DFT results

hybrid DFT (HSE06) run on Cs2MgPbTe4 in I-42m finished: calculated Eg (direct) = 1.499 eV
r2SCAN0 run on BeZnTe2 in Pmn21, -1.2% [001] uniaxial strain finished: calculated Eg (direct) = 3.486 eV
HISS run on YHOSe in P21/m finished: calculated Eg (direct) = 4.191 eV
DFT (r2SCAN) run on BeCd3TeS3 in R3m finished: calculated Eg (direct) = 1.562 eV